DFT results

[RPBE on r2SCAN geometries] substitutional Be on the Hf site in amorphous Hf41Si11N48, arithmetic mean over sites (remark: not checked against measurements; a learned potential made the glass; some hops don't start from their lowest state; only 2 sites gave a value; sites were chosen for an easy hop of the host's atom): migration energy for exchange with a neighbouring Hf vacancy = 0.79 eV
[RPBE on r2SCAN geometries] substitutional Bi on the Hf site in amorphous Hf41Si11N48, arithmetic mean over sites (remark: not checked against measurements; a learned potential made the glass; other atoms move most in some hops; sites were chosen for an easy hop of the host's atom): migration energy for exchange with a neighbouring Hf vacancy = 0.74 eV